Formula & Case & Functional & Remark & Zn–Te nearest-neighbour bond length for charge -3 [Å] & off-center displacement of Zn (charge state -3) [Å] \\
\hline
2H-MoTe2 & Zn replacing Mo & r2SCAN+rVV10 & this charge state isn't settled & 2.74 & 0.12 \\